{"compound": "monoclinic Sn₅Te₆", "space_group": "C2/m, no. 12", "system": "I_Te (site 1 of 2), 1 of 18 replaced", "method": "MS-PBEl", "N(E) within ~0.4 eV of E_F [states/eV per atom]": 0.467}
{"compound": "tetragonal NpFe₄Al₈", "space_group": "I4/mmm, no. 139", "system": "Si_Al (14-fold site), x_Si = 12.5%", "method": "PBEsol", "remark": "doubtful", "N(E) within ~0.4 eV of E_F [states/eV per atom]": 0.971, "spin polarization near E_F [%]": 30.01, "net spin magnetic moment per cell [μB]": 8.19}
{"compound": "tetragonal FrInO₂(110) surface", "space_group": "I-42d, no. 122", "system": "15.7 Å thick layer", "method": "HSE06", "avg. NN distance r_NN [Å]": 2.268, "extent of the slab's atomic coordinates along the surface normal [Å]": 14.57, "shortest interatomic distance [Å]": 1.931}
{"compound": "tetragonal LaPd₄In₂", "space_group": "I4/mmm, no. 139", "method": "LDA (VWN)", "theoretical band gap [eV]": 0.0}
{"compound": "tetragonal YMn₂Ge₂(100) surface", "space_group": "I4/mmm, no. 139", "system": "7.8 Å thick layer", "method": "PBEsol", "electron work function [eV]": 4.3}
{"compound": "tetragonal SrPd₂ZnAl", "space_group": "I-4m2, no. 119", "method": "PBEsol", "min. optical phonon freq. at Γ (imag. as negative) [cm-1]": 92.08}
{"compound": "tetragonal ordered TiTa₀.₅Nb₀.₅C₂(110) surface", "space_group": "P4mm, no. 99", "system": "8.8 Å thick layer", "method": "PBEsol", "surface energy [J/m^2]": 1.7}
{"compound": "CsPdC2N2Br", "space_group": "I4/mmm", "method": "r²SCAN", "average volume per atom [Å³ per atom]": 25}
{"compound": "rhodium", "system": "Sc_Rh, 1 of 27 replaced", "method": "rev-vdW-DF2", "N(E) within ~0.4 eV of E_F [states/eV per atom]": 1.357}
{"compound": "Co5PdNi6", "space_group": "Cmmm", "system": "(010) surface, 15.7 Å film", "method": "PBEsol", "electron work function [eV]": 4.9}
{"compound": "tetragonal ordered Hf₀.₅Ti₀.₅NiGe₂", "space_group": "P4mm, no. 99", "system": "Tiᵢ⁰, cell size N_atoms = 32", "method": "HSEsol", "N(E) within ~0.4 eV of E_F [states/eV per atom]": 0.474}
{"compound": "Ta3V3Rh2", "space_group": "R32", "method": "MACE-MPA-0 (machine-learned potential)", "min. optical phonon freq. at Γ (imag. as negative) [cm-1]": 96.27}